Computed values

Compound & System & Method & Remark & Segregation energy, E$_{seg}$, with the solute at an interstitial site in bulk RhAl as reference (negative for attraction) [eV] \\
\hline
O dopant in an interstitial position at the Σ5 [001](310) symmetric tilt grain boundary in RhAl of CsCl type & most stable interstitial site, one solute atom per 0.84 nm² & DFT-r2SCAN & not checked against measurements & -3.00 \\